DFT results

Crystal, Symmetry, System, Theory, Remark, Result
gas-phase fragmentation of B(OH) into atomic boron and OH, -, -, B2GP-PLYP-D3(BJ)//ωB97X-D3(BJ), not checked against measurements, "bond strength (BDE, 0 K) 6.68 eV"
gaseous GaMe2(OtBu), -, name: (tert-butoxo)dimethylgallium, ωB97X-D3(BJ), -, zero point energy (ZPE) 5.401 eV
SiC, P63mc, "single Shockley stacking fault (3,1) on (0001), 4H polytype, Zhdanov numbers counted towards the Si face, under 3% compressive strain along the plane's normal, counting the work against that constant stress", HSE06 on r2SCAN geometries, not checked against measurements, fault energy per unit area 17.8 mJ/m²
tetragonal tantalum monophosphide, "I41md, No. 109", "free-standing [100] nanowire (d = 0.98 nm), modeled as a periodic Ta8P8 cell of 16 atoms", RPBE on rescaled r2SCAN geometries, this method missed its lab check on elements' work functions, work function 4.27 eV
isolated Mo adatom at the B-type step (triangular microfacet) on Pt(111), -, -, transition-state theory on RPBE with PBEsol's prefactor, "the same calculation in r2SCAN+rVV10 missed its lab check on barriers; the adatom is metastable, as it's lower once it enters or rearranges the surface", hopping rate per path for step descent at 25 °C 0.050 s⁻¹; hopping rate per path for step descent at 100 °C 34 s⁻¹; hopping rate per path for step descent at 250 °C 57000 s⁻¹; hopping rate per path for step descent at 400 °C 3.5e+06 s⁻¹
"CH4 adsorbed on H-terminated Si(110), with one H on each top Si atom", -, "coverage 0.80 × 10¹⁴ cm⁻², molecular state", r2SCAN+rVV10, -, "adsorbate charge state from Bader charge analysis (net charge, electron gain negative) -0.01 e; ΔE_vac on adsorption -0.02 eV"
H2* + F* → HF* + H* on an Si-terminated tetragonal-phase WSi2(112) slab, -, -, harmonic transition-state theory on r2SCAN+rVV10//rev-vdW-DF2, the same calculation in rev-vdW-DF2 missed its lab check on barriers, "base-10 logarithm of the per-site forward rate constant in s⁻¹ at 200 °C and unit coverages -8.9; base-10 logarithm of the per-site forward rate constant in s⁻¹ at 300 °C and unit coverages -5.8; base-10 logarithm of the per-site forward rate constant in s⁻¹ at 400 °C and unit coverages -3.6; log10 of the reverse rate coefficient in s⁻¹ per surface site at 300 °C, for unit coverages of the reacting species 5.5"
cubic boron monoarsenide, "F-43m, No. 216", "bismuth on an arsenic site at a coherent twin boundary (CTB) on (111), rotational twin, q = 0, referenced to the corresponding bulk site", HSE06 on r2SCAN geometries (VASP), not checked against measurements, "E_site at d = 1.1 Å from the fault center (cation-face side, hexagonal layer) -0.096 eV; relative defect energy ΔE at a cubic (k) site 1.7 Å from the fault mid-plane towards the anion-polar face -0.022 eV"
"amorphous multicomponent oxide with In, Ga and Zn cations in a mole ratio of 4:2:3", -, "In atom (bonded to 4 O and 1 H; to 5 O without the defect; 2.05 Å from the defect) at an O vacancy holding one H (charge +1; as H on metal; the missing O was bonded to 2 In and 2 Zn; nearest metals Zn at 1.8 Å, Zn at 1.9 Å, In at 2.0 Å, In at 2.6 Å and In at 3.7 Å)", HSE06 on r2SCAN geometries, "such values missed their lab check, which had only other elements; a learned potential made the glass; the sign means little, as η is near 1", ¹¹⁵In quadrupolar coupling constant C_Q -356 MHz
gas-phase ion-pair formation e⁻ + GeMeBr3 → GeBr3⁻ + CH3⁺ + e⁻, -, -, PBE0-D3(BJ)//ωB97X-D3(BJ), not checked against measurements, thermochemical threshold E_th(0 K) 9.33 eV
SiClF2(ads) → SiF2(ads) + Cl(ads) on Si-terminated IrSi(011) (axes b < a < c), -, -, r2SCAN+rVV10//rev-vdW-DF2, the same calculation in rev-vdW-DF2 missed its lab check, activation energy from the adsorbed reactant 0.05 eV
gaseous Al2Me6, -, -, PBE0-D3(BJ), -, "shortest center-to-ligand Al-C distance 1.956 Å; d_max(Al-C), center to ligand 2.134 Å; IAO charge on the central Al 1.09 e; Bader charge of the central Al atom 2.34 e; central atom–central atom distance 2.583 Å"
TiN, Fm-3m, "cleavage on the (311) plane, with a stepped cut in a cell of 5.18 × 5.98 Å at 107°", r2SCAN+rVV10 on r2SCAN geometries, not checked against measurements; r2SCAN probably overstates the clean faces' magnetism, relaxed work of separation W_sep for the lowest-energy structure found with r2SCAN (both surfaces combined) 5.57 J m⁻²
amorphous In-Ga-Zn oxide (In:Ga:Zn = 5:1:6), -, "Zn atom (neighbours O at 1.89, 1.89 and 1.92 Å; H at 1.77 Å; nearest metal Zn at 2.79 Å; 1.77 Å from the defect) at interstitial H (charge 0; as H on metal; nearest metals Zn at 1.8 Å, Zn at 1.8 Å, Zn at 1.8 Å, In at 2.9 Å and Zn at 3.3 Å)", LAK on r2SCAN geometries, a learned potential made the glass; the structure isn't a minimum in HSE06; this form is never the stable one in HSE06, integrated s spin density within the atom's PAW sphere -0.005 electrons; p-orbital spin population in the atom's PAW sphere 0.010 electrons; d spin density integrated over the atom's PAW sphere 0.045 electrons
an extra Ba atom in organosilicate glass (SiCOH) with CH2 as a quarter of its bridges, -, "charge 0, mean over cells' lowest sites", DD-PBE0 on r2SCAN geometries, not checked against measurements; the glass is a bond-switching model, formation energy with μ_Ba set to the energy of an isolated Ba atom -1.72 eV
amorphous InGaZnO4, -, "O atom (bonded to 2 In and 2 Zn; 3.53 Å from the defect) at interstitial H (charge +1; as a hydroxyl; nearest metals In at 2.6 Å, Ga at 2.7 Å, Zn at 2.7 Å, Zn at 2.8 Å and Ga at 3.0 Å)", DFT-r2SCAN, such values missed their lab check; a learned potential made the glass, oxygen-17 quadrupolar coupling C_Q 1.81 MHz; EFG asymmetry parameter η 0.52
"amorphous multicomponent oxide with In, Ga and Zn cations in a mole ratio of 3:1:1", -, "H atom (of a hydroxyl; nearest O at 0.997 and 1.75 Å; its O has Ga at 1.85 Å (which has 4 O), In at 2.10 Å (5 O)) at interstitial H (charge -1; as a hydroxyl; nearest metals Ga at 2.5 Å, In at 2.7 Å, In at 3.0 Å, In at 3.0 Å and In at 3.3 Å)", DFT-r2SCAN, "such values missed their lab check, which had only other elements; a learned potential made the glass; it may ionize in a larger cell; metals trap two of the electrons, and in HSE06 such forms are almost never as stable as charge +1; includes a lasting rearrangement of the glass", ²H NMR quadrupolar coupling parameter C_Q 0.201 MHz; EFG asymmetry parameter η 0.12
aqueous-phase reaction of HF with Si(OH)3-SiH3 (Si cluster model) that breaks the Si-Si bond, -, "no further explicit waters, etchant at 1 mol/L, an alternative to the lowest path found, dissociative path", ωB97M-V/SMD//B3LYP-D4, this method missed its lab check, "free energy of activation ΔG_act (25 °C, max. rise from reactants or any prior minimum) 177.3 kJ/mol"
free pair of neutral palladium and bismuth atoms, -, "lowest-energy state found, zero impact parameter, as a function of c.m. collision energy", scalar-relativistic PBE0, not checked against measurements, minimum internuclear distance at a collision energy of 300 eV 1.018 Å; minimum internuclear distance at a collision energy of 1000 eV 0.763 Å; minimum internuclear distance at a collision energy of 3000 eV 0.560 Å
hydrogen diffusion from below toward the Rh(100) surface, -, "1.7 H/nm², most stable site at 2.15–4.3 Å depth → most stable site at depth ≤ 2.15 Å", r2SCAN+rVV10 on rescaled rev-vdW-DF2 geometries, -, "energy barrier for the entire pathway, neglecting zero-point vibrational energy 0.46 eV"
Ru adatom on Ru(0001) at a B step with a triangular microfacet and Bi at every third edge site, -, -, RPBE, "the same calculation in r2SCAN+rVV10 missed its lab check on barriers; the adatom is metastable, as it's lower once it enters or rearranges the surface; it may sink or react before it hops; functionals disagree on its spin; the added element's arrangement is assumed", "E_d on the upper terrace (hop mechanism) 0.786 eV; activation energy for adatom hopping along the foot of the step 0.777 eV; step-descent barrier by hopping, from the upper step edge 0.748 eV; additional step-edge barrier for hopping down, taken as descent saddle energy minus terrace saddle energy 0.402 eV; step-down diffusion barrier via atomic exchange, relative to the upper-edge site 0.554 eV; additional step-edge barrier for exchange descent, taken as descent saddle energy minus terrace saddle energy 0.208 eV"
Zr at an Ta site in a-Ru50Ta50, -, mean value over the sites sampled, RPBE on r2SCAN geometries, not checked against measurements; a learned potential made the glass; only 2 sites gave a value, site-substitution energy against elemental bulk Zr and Ta -0.19 eV
electron-attachment-induced cleavage of vapor-phase Si(SiH3)F3 into neutral Si(SiH3)F2 and the atomic fluorine anion, -, -, PBE0-D3(BJ)//ωB97X-D3(BJ), not checked against measurements, thermochemical threshold E_th(0 K) 3.35 eV
SiF2/anatase TiO2(101) adsorption system with a bare substrate, -, "coverage 0.86 × 10¹⁴ cm⁻², molecular state", r2SCAN+rVV10, "the gap nearly closes, so it's sensitive to the cell and method", "closest bonding distance of adsorbate Si to surface O 1.63 Å; largest Si-F bond length change, adsorbed minus free molecule -0.025 Å"